Simulation summary

Formula, Symmetry, Functional, Remark, Result
1L-ScOBr/1L-CdI2, -, r2SCAN+rVV10 with HSE06 band edges, -, conduction-band offset (top layer minus the bottom layer) 0.260 eV
cubic TiRe(100) deposited on orthorhombic AuSn4(010), -, r2SCAN+rVV10, -, W_sep 3.45 J/m²; shortest film–substrate distance 2.75 Å; work function difference (film minus the substrate) 0.498 eV
trigonal PtTe2(0001) deposited on hexagonal MoTe2(0001), -, r2SCAN+rVV10, this method failed a lab check: work of separation, W_sep 0.295 J/m²
cubic HoAs(100)/tetragonal LaCuOSe(102) contact, -, r2SCAN+rVV10 with HSE06 band edges, this method failed a lab check: a barrier's change between two metals on one substrate; 4f levels left out, electron injection barrier 1.61 eV; hole injection barrier 1.02 eV
orthorhombic Cu3Sn(100) deposited on orthorhombic Cu2GeTe3(121), -, r2SCAN+rVV10, -, W_sep 1.05 J/m²; shortest film–substrate distance 2.41 Å; work function difference (film minus the substrate) 0.368 eV
trigonal Hf2N2S(0001)/hexagonal InN(0001)A heterojunction, -, r2SCAN+rVV10 with HSE06 band edges, -, valence-band offset (film minus the substrate) -0.293 eV; conduction-band offset (film minus the substrate) 0.772 eV
cubic Ag(100)/tetragonal Mg2NF(001) contact, -, r2SCAN+rVV10 with HSE06 band edges, this method failed a lab check: a barrier's change between two metals on one substrate, electron injection barrier 1.82 eV; hole injection barrier 1.85 eV
cubic Pd3Sn(111)/orthorhombic SiSe2(100) contact, -, r2SCAN+rVV10 with HSE06 band edges, this method failed a lab check: a barrier's change between two metals on one substrate, electron injection barrier 0.505 eV; hole injection barrier 2.15 eV
Fddd Sc2S3(001) on Fd-3m La2Zr2O7(110), -, r2SCAN+rVV10, -, W_sep 0.856 J/m²; shortest film–substrate distance 2.01 Å; interfacial dipole 1.31 eV
Pnma YF3(111) on R-3m TlBiS2(10-11), -, r2SCAN+rVV10 with HSE06 band edges, -, valence-band offset (film minus the substrate) -5.71 eV; conduction-band offset (film minus the substrate) 4.21 eV
hexagonal YSi2(10-11) deposited on orthorhombic AlInN2(010) [wurtzite (10-10)], -, r2SCAN+rVV10, -, shortest film–substrate distance 1.77 Å; interfacial dipole 0.265 eV
Os(0001) on TaN(10−11) (ε-TaN structure), -, r2SCAN+rVV10, -, W_sep 3.95 J/m²; metal–substrate work of adhesion Wa (not exceeding 2σ_metal) 3.95 J/m²; wetting angle 85.1 °; interfacial separation 1.73 Å
Si(001) covered by Zr3Si2, -, r2SCAN, -, γ_int 0.954 J/m²
tetragonal ThOSe(001) deposited on tetragonal InGaP2(001) [zincblende (100)], -, r2SCAN+rVV10, -, W_sep 0.805 J/m²; shortest film–substrate distance 2.69 Å; interfacial dipole 0.0617 eV
cubic ZrW2(110) deposited on orthorhombic MgB7(011), -, r2SCAN+rVV10, -, shortest film–substrate distance 2.05 Å; interfacial dipole -0.832 eV
cubic NiSi2(110) deposited on cubic SiC2N4(110), -, r2SCAN+rVV10, this method failed a lab check: work of separation, W_sep 0.644 J/m²
Pm-3m SrMg(110) on Cc Cu2GeS3(010), -, r2SCAN+rVV10, this method failed a lab check: work of separation, W_sep 1.81 J/m²
cubic Pd(111) deposited on trigonal SrSb2O6(10-11), -, r2SCAN+rVV10, this method failed a lab check: work of separation, W_sep 1.27 J/m²
"Fm-3m Au(111) on Fm-3m LaP(100), fit 2", -, r2SCAN+rVV10 with HSE06 band edges, this method failed a lab check: a barrier's change between two metals on one substrate, electron injection barrier -0.363 eV; hole injection barrier 0.437 eV
CoSc deposited on a-Al2O3, -, r2SCAN with HSE06 band edges, a learned potential made the glass; doubtful, hole injection barrier 4.91 eV
Gd2ZnTiO6, P21/c, r2SCAN, -, density 7.47 g/cm3; energy relative to competing phases 18 meV/atom; cohesive energy Ec 6.37 eV atom⁻¹
"hexagonal YSi2(10-11) deposited on tetragonal Ba2SnO4(001), coincidence cell 2", -, r2SCAN+rVV10, -, shortest film–substrate distance 1.73 Å; interfacial dipole 2.90 eV
R-3 MnTiO3(01-12) on P3221 SiO2(10-10), -, r2SCAN+rVV10 with HSE06 band edges, -, valence-band offset (film minus the substrate) 2.63 eV; conduction-band offset (film minus the substrate) -1.87 eV
amorphous SiO2/HfO2 with an oxide layer of 50% Dy and 50% Zr, -, r2SCAN, a learned potential made the glass, threshold voltage shift -0.228 V; thickness increment Δt 2.59 Å; formation energy E_f per cation (crystalline oxide reference) 0.190 eV